First-principles data

monoclinic Nb4TiN5 in C2/m, monoclinic (at 12 gigapascals) was studied in r2SCAN meta-GGA, where its mean atomic volume equals 10.2 Å3/atom.

Ba2IrCuAl4 in Amm2 was studied in DFT (PBEsol), where its mean atomic volume equals 23.0 Å3/atom.

Within DFT (PBEsol), rhombohedral ordered Na0.25Li0.75AuBr2 in R-3m, rhombohedral is found to have a mean atomic volume of 27.7 Å3/atom.

tetragonal NbCrCN in P4/mmm, tetragonal (biaxial ε_∥ = +1.6%, (001) plane) was studied in SevenNet-l3i5 (machine-learned potential), where its mean atomic volume equals 10.4 Å3/atom.

Cd2OSe in I-42d (at 2 GPa) was studied in DFT (PBEsol), where its mean atomic volume equals 20.8 Å3/atom.

Within r2SCAN meta-GGA, ScTaCoSi2 in C2/m is found to have a mean atomic volume of 14.7 Å3/atom.

tetragonal RhCs3O4 in I4/mmm, tetragonal was studied in MACE-MPA-0 (machine-learned potential), where its mean atomic volume equals 24.2 Å3/atom.

spinel CoFe2O4 in Fd-3m (at 1.5 GPa) was studied in PET-OMat-S (machine-learned potential), where its mean atomic volume equals 11.1 Å3/atom.

monoclinic C14H24Ge2 in C2/m, monoclinic was studied in rVV10, where its mean atomic volume equals 9.8 Å3/atom.

Within DFT-LDA, Ag7Ga in Fmmm is found to have a mean atomic volume of 15.9 Å3/atom.

Within r²SCAN+D3(BJ), rhombohedral ordered Hf0.75Ti0.25Se2 in R-3m, rhombohedral is found to have a mean atomic volume of 24.9 Å3/atom.

Within r²SCAN+rVV10, trigonal Ag2MgC2O6 in P-3, trigonal is found to have a mean atomic volume of 11.6 Å3/atom.